{"formula": "BaPtIn2", "sg": "Cmcm", "case": "r2SCAN-optimized geometry with lattice parameters a < c < b", "xc": "GGA-PBEsol", "average Fermi velocity [×10⁵ m/s]": 5.99}
{"formula": "NEt3 adsorbed on bare Cu2O(111)", "case": "molecular adsorption, coverage 0.81 nm⁻²", "xc": "r2SCAN+rVV10", "net atoms-in-molecules (Bader) charge on the adsorbate [e]": 0.12, "VL shift upon adsorption [eV]": -1.08}
{"formula": "freestanding anatase-phase (I41/amd) TiO2 nanosheet with (101) faces and 4 cation layers", "case": "bare slab, in-plane cell relaxed, areas from the unrelaxed cell", "xc": "HSE06 on r2SCAN+rVV10 geometries", "remark": "not checked against measurements", "surface energy (mean of both faces) [J/m^2]": 0.57, "abs. face-to-face vacuum-level offset [eV]": 0.00}
{"formula": "O vacancy holding one H in amorphous Ga-Zn oxide (Ga:Zn = 1:5)", "case": "q = +1, d(H–Zn) = 1.63 Å, 1.67 Å, d_min(H···O) = 2.76 Å", "xc": "r²SCAN", "remark": "a learned potential made the glass; this method's wavenumbers just missed their lab check", "maximum harmonic vibrational wavenumber of H [1/cm]": 1529, "Bader charge on H [e]": -0.39}